Computed values

Au2NaClBr2 in P3m1, at 0.5 GPa | HSE03 | theoretical bandgap energy 0.8 eV